DFT results

antipolar orthorhombic (Pbca) Hf0.5Zr0.5O2 with Ge on 6.25% of the cation sites and Ce on 6.25% of the cation sites, stress-free, one quasi-random Hf14Zr14Ge2Ce2O64 cell by LDA (remark: not checked against measurements) -> relative energy with respect to the ferroelectric Pca2_1 phase 3.2 meV per formula unit
periodic (001) heterostructure of alternating BaTiO3 and BaSnO3 perovskite layers, 1 and 1 cation planes in turn, stress-free, space group Amm2, pseudocubic axes a ≤ b by PBEsol on r²SCAN+rVV10 geometries (remark: not checked against measurements) -> mean Born effective charge Z*aa of Sn 4.48 e, ⟨Z*bb⟩ of Sn 4.48 e, average Born effective charge of Sn along the c axis 5.10 e, mean Born effective charge Z*aa of O -2.60 e, ⟨Z*bb⟩ of O -2.60 e, average Born effective charge of O along the c axis -2.72 e
splitting of surface-bound MoF6 into adsorbed MoF5 and one fluorine adatom on the silicon-terminated (112) face of tetragonal MoSi2 precovered with 7.3 hydrogen atoms per square nanometer, 1.24 nm² surface supercell by rev-vdW-DF2 (remark: the surface itself rearranges; the layer rearranges into a higher form than its reference, and a lower one may exist; the saddle is mainly another motion than the bond's breaking) -> zero-point energy contribution to the forward activation barrier 0.00 eV
clean (0001) surface of ruthenium, O atom (bonded to C and Si) of intact adsorbed Si(nPr)(OMe)3, coverage = 0.63/nm2 by PBEsol ΔSCF on r²SCAN+rVV10 geometries (remark: its lab check passed, but had no case like this) -> binding energy of the O 1s photoemission line (zero at the Fermi level, calibrated using one measured line) 533.04 eV
metathesis reaction Ir(CH3)F5 + Al(CH3)3 → Ir(CH3)2F4 + Al(CH3)2F in the gas phase by ωB97X-D3(BJ) -> transition-state entropy at 298 K and 1 bar (relative to the separated reactants, quartet path, step 2 of 2) -160.3 J/(mol K), zero-point contribution to the transition-state enthalpy (relative to the separated reactants, quartet path, step 2 of 2) 0.6 kJ/mol
α-TeO2 (P41212), K on Te's site by DD-RSH-CAM (remark: the host's gap may be too wide) -> E(+/-) - E_VBM 1.61 eV, E_CBM - E(+/-) 3.36 eV, E(-/3-) - E_VBM 1.95 eV, E_CBM - E(-/3-) 3.02 eV
α-cristobalite SiO2(101) surface with 4.9 single silanol groups per nm², band of the Si-O stretch of O bonded to B and Si (mixed with the B-Cl stretch of Cl bonded to B; one mode per cell) at the reacting site after the step O-SiMe3* + BCl3 → O-BCl2* + SiMe3Cl (earlier: SiMe3(NMe2) binds at O-H and loses NMe2 as HNMe2), 1.6 nm² supercell by r²SCAN+rVV10 (remark: the product may have lower forms) -> average interatomic distance in the bonds that stretch 1.640 Å, Cartesian interatomic force constant along the bond 20.8 eV/Å², weight of the assigned motion in the band 45 %
amorphous In-Ga-Zn oxide (In:Ga:Zn = 1:3:2), O atom (bonded to 1 In, 1 Ga and 2 Zn at 1.86 to 2.27 Å), defect-free, quenched sample 8 by r²SCAN (remark: such values missed their lab check; a learned potential made the glass) -> C_Q(¹⁷O) 2.40 MHz, asymmetry parameter η of the electric field gradient tensor 0.54
Rh(hfac)(CO) adsorbed on Rh(100), hfac: hexafluoroacetylacetonate by rev-vdW-DF2 -> shortest bond from adsorbate Rh to surface Rh 2.57 Å, shortest C–Rh bond length between adsorbate and surface 1.98 Å, shortest O–Rh bond length between adsorbate and surface 2.01 Å, intra-adsorbate Rh–C bond length 1.96 Å, largest C-O bond length inside the adsorbate 1.36 Å, longest C-C bond length in the adsorbate 1.54 Å
the fourth transition state in the aqueous cleavage of the Si-O bond of Si(NH2)3-OSiH3 (a cluster model of silicon oxynitride) by HF with H3PO4, 3 further explicit waters, etchant at 1 mol/L, its parts already together, associative path; at this point: Si-O forms and H transfer by ωB97M-V/SMD//B3LYP-D4 -> Wiberg bond order (WBO) of the silicon–oxygen bond to the leaving group 0.74, IAO partial charge of the central Si 1.87 e, leaving O atom charge (IAO) -1.01 e, WBI of the forming Si–O bond 0.05
2H-AlN, Ag incorporated on the Al sublattice, charge +1, spin 3/2, about C3v symmetry, nucleus: Al with 4 N at 1.88 to 1.89 Å, 3.14 Å from the atom with the most spin, mean of 3 alike by HSE (remark: the isotropic part lacks core polarization) -> aluminum-27 A-tensor principal value closest to zero -3.72 MHz, intermediate-magnitude principal value of the ²⁷Al hyperfine tensor -4.68 MHz, principal ²⁷Al hyperfine coupling of largest magnitude -5.05 MHz
Ga-site W with added H close to the a-HfO2/a-InGaZnO4 interface, at a depth of 1.4 Å in amorphous InGaZnO4 from interface 1 by HISS (remark: one site in one model; a metastable level in HSE06; the glass itself may hold the carrier; includes a wider rearrangement of the stack; not checked against measurements) -> (+3/+2) charge transition level above the a-InGaZnO4 VBM 3.14 eV